We ran LDA on Co3Ti2Si4 in P-3m1, no. 164 (using the Co3V2Si4 cell parameters) and found that its density of states within about 0.2 eV of the Fermi energy is 0.686 states/eV per atom.
When Nb2WGe6 in C222, no. 21 is calculated with GGA-PBE, the density of states within about 0.2 eV of the Fermi energy is 0.336 states/eV per atom.